Compound	Space group	Functional	Remark	Energy of mixing from NbCu4 and TiCu4 in the I4/m structure [meV/atom]
TiNb$_2$Cu$_{12}$	I4/m, #87	HSE06	doubtful: it includes the strain energy of another functional's geometry	4.826